## Y2PdZn (space group P4/mmm, tetragonal)
r²SCAN results
electronic density of states near the Fermi level (within about 0.2 eV): 0.579 states/eV per atom
average v_F: 4.942 10⁵ m/s
VRH shear modulus G: 34.50 GPa
polycrystalline Young's modulus (Hill): 90.13 GPa
elastic stiffness c11: 126.2 GPa
elastic stiffness c12: 59.65 GPa